tetragonal Ir2CuZn (P4mm, #99) was studied in DFT-PBEsol, where its elastic constant C13 equals 180.0 GPa, its elastic constant C33 equals 227.9 GPa, its elastic constant C44 equals 119.1 GPa, its Drude plasma energy (mean over directions) equals 5.098 eV, its Drude plasma energy (in the basal plane) equals 5.338 eV and its Drude plasma energy (along c) equals 4.580 eV.
Within DFT-HSE06, trigonal AgZrSe2 (P-3m1, #164) is found to have an elastic constant C13 of 55.32 GPa, an elastic constant C33 of 107.2 GPa, an elastic constant C44 of 15.90 GPa, a Poisson's ratio (Hill average) of 0.354, a longitudinal speed of sound in a polycrystal of 3.945 km/s and a transverse speed of sound in a polycrystal of 1.876 km/s.
Within DFT-PBEsol, CaRh2O6 (P-31m) is found to have an elastic constant C13 of 66.74 GPa, an elastic constant C33 of 87.41 GPa, an elastic constant C44 of 43.47 GPa, a largest spin moment on one atom of 0.447 μB, a Poisson's ratio (Hill average) of 0.316 and a longitudinal speed of sound in a polycrystal of 5.550 km/s.
tetragonal KMnF2Cl2 (P4/mmm, #123) was studied in DFT-PBEsol, where its elastic constant C13 equals 23.80 GPa, its elastic constant C33 equals 78.57 GPa, its elastic constant C44 equals 16.98 GPa, its largest spin moment on one atom equals 3.458 μB, its Poisson's ratio (Hill average) equals 0.285 and its longitudinal speed of sound in a polycrystal equals 5.433 km/s.
Within DFT-HSE06, tetragonal FeCo2PtN (P4/mmm, #123) is found to have an elastic constant C13 of 96.03 GPa, an elastic constant C33 of 317.5 GPa, an elastic constant C44 of 78.41 GPa, a largest spin moment on one atom of 3.343 μB, a Poisson's ratio (Hill average) of 0.276 and a longitudinal speed of sound in a polycrystal of 5.232 km/s.
Within DFT-PBEsol, rhombohedral CaCu2Al (R-3m, #166) is found to have an elastic constant C13 of 20.04 GPa, an elastic constant C33 of 80.22 GPa, an elastic constant C44 of 18.37 GPa, a Drude plasma energy (mean over directions) of 6.501 eV, a Drude plasma energy (in the basal plane) of 7.379 eV and a Drude plasma energy (along c) of 4.231 eV.
Within DFT-r2SCAN, tetragonal CaScSe2 (P4/mmm, #123) is found to have an elastic constant C13 of 19.26 GPa, an elastic constant C33 of 159.7 GPa, an elastic constant C44 of 34.79 GPa, a Poisson's ratio (Hill average) of 0.225, a longitudinal speed of sound in a polycrystal of 5.381 km/s and a transverse speed of sound in a polycrystal of 3.206 km/s.
Within DFT-PBEsol, trigonal Ba2Mg2O2SeTe (P3m1, #156) is found to have an elastic constant C13 of 31.79 GPa, an elastic constant C33 of 67.35 GPa, an elastic constant C44 of 26.11 GPa, a Poisson's ratio (Hill average) of 0.299, a longitudinal speed of sound in a polycrystal of 4.093 km/s and a transverse speed of sound in a polycrystal of 2.192 km/s.
Within DFT-PBEsol, rhombohedral CsIrSe2 (R3m, #160) is found to have an elastic constant C13 of 35.85 GPa, an elastic constant C33 of 85.84 GPa, an elastic constant C44 of 28.53 GPa, a Poisson's ratio (Hill average) of 0.273, a longitudinal speed of sound in a polycrystal of 3.674 km/s and a transverse speed of sound in a polycrystal of 2.054 km/s.
Within rVV10, trigonal TiPt2Se4Te2 (P-3m1, #164) is found to have an elastic constant C13 of 29.35 GPa, an elastic constant C33 of 47.25 GPa, an elastic constant C44 of 19.55 GPa, a largest spin moment on one atom of 0.306 μB and a Poisson's ratio (Hill average) of 0.278.
Within DFT-PBEsol, tetragonal Mo3In (P4/mmm, #123) is found to have an elastic constant C13 of 151.2 GPa, an elastic constant C33 of 218.0 GPa, an elastic constant C44 of 105.3 GPa, a Poisson's ratio (Hill average) of 0.318, a longitudinal speed of sound in a polycrystal of 5.356 km/s and a transverse speed of sound in a polycrystal of 2.767 km/s.
Within DFT-PBEsol, Rh2CuSn (P4/mmm) is found to have an elastic constant C13 of 184.7 GPa, an elastic constant C33 of 237.2 GPa, an elastic constant C44 of 114.2 GPa, a Drude plasma energy (mean over directions) of 3.582 eV, a Drude plasma energy (in the basal plane) of 3.447 eV and a Drude plasma energy (along c) of 3.840 eV.
Within DFT-PBEsol, BaLi2Se2 (I4/mmm) is found to have an elastic constant C13 of 24.42 GPa, an elastic constant C33 of 71.69 GPa, an elastic constant C44 of 21.60 GPa, a Poisson's ratio (Hill average) of 0.248, a longitudinal speed of sound in a polycrystal of 4.011 km/s and a transverse speed of sound in a polycrystal of 2.320 km/s.
Within DFT-HSE06, tetragonal Ni2AuGa (P4/mmm, #123) is found to have an elastic constant C13 of 150.6 GPa, an elastic constant C33 of 238.5 GPa, an elastic constant C44 of 107.4 GPa, a Poisson's ratio (Hill average) of 0.314, a longitudinal speed of sound in a polycrystal of 4.751 km/s and a transverse speed of sound in a polycrystal of 2.476 km/s.
rhombohedral Ba2PtSe (R-3m, #166) was studied in DFT-PBEsol, where its elastic constant C13 equals 33.25 GPa, its elastic constant C33 equals 60.45 GPa, its elastic constant C44 equals 30.51 GPa, its Poisson's ratio (Hill average) equals 0.289, its longitudinal speed of sound in a polycrystal equals 3.198 km/s and its transverse speed of sound in a polycrystal equals 1.743 km/s.
Within DFT-PBEsol, tetragonal Ti4NbCo3 (P4/mmm, #123) is found to have an elastic constant C13 of 150.9 GPa, an elastic constant C33 of 136.7 GPa, an elastic constant C44 of 69.55 GPa, a largest spin moment on one atom of 0.812 μB, a Poisson's ratio (Hill average) of 0.388 and a longitudinal speed of sound in a polycrystal of 5.322 km/s.